| Formula | Symmetry | Case | Method | Remark | Result |
|---|---|---|---|---|---|
| HfWO5 | Pm | +1% biaxial strain in the (001) plane | r²SCAN | - | atomic volume 13.0 Å^3/atom |
| V₃Mn₅ | Cmmm, orthorhombic | - | r²SCAN | doubtful | net magnetization 1.00 μ_B/atom |
| Cu₄CdCaO₆ | P2₁/m, monoclinic | - | r2SCAN+rVV10 | - | formation enthalpy -1.23 eV/atom |
| W₃VSe₈ | Pmm2, orthorhombic | (010) biaxial strain, ε = -0.5% | GFN1-xTB (tight binding) | - | atomic volume 17.8 Å^3/atom |
| Ag₃C | P6₃22, hexagonal | - | PET-OMat-S (machine-learned potential) | - | softest optical mode frequency at q = 0 (negative if unstable) 54.96 cm^-1 |
| Ni₄PdFe | C2/m, monoclinic | - | PBEsol+SOC | - | computed Eg 0.00 eV |
| spinel zinc gallate | - | - | GLLB-SC | - | computed Eg 4.70 eV |
| CdLaPS | R3̄m, rhombohedral | sheared by +1.8% between the [0001] and [11̄00] axes | r²SCAN | - | effective mass of electrons 0.21 m_0 |